DFT results

We ran GW (G0W0@r2SCAN) on BaSm2PtO5 [P4/mbm, no. 127] (remark: 4f levels left out) and found that its theoretical energy band gap is 4.16 eV.
When BaSr2Cu3O6 [P4/mmm, no. 123] is calculated with HSE06, the theoretical energy band gap is 0.00 eV.
When CaAg2SiTe4 [I222, no. 23] is calculated with HSE06, the theoretical energy band gap is 0.00 eV.
We ran HSE06 on Cs5BrF4 [C2/m, no. 12] and found that its theoretical energy band gap is 5.80 eV.